Calculated properties

A (001)-oriented surface of monoclinic SrMnZrN3 [P2_1/m] (slab thickness = 14.6 Å) was studied in HSE06 hybrid DFT, where its magnetization M equals 0.4 μB/atom.

Within HISS, the (10-10) surface of Mn2Fe3Al4 [P-3m1] (3.5 Å film) is found to have a magnetization M of 1.9 μB/atom.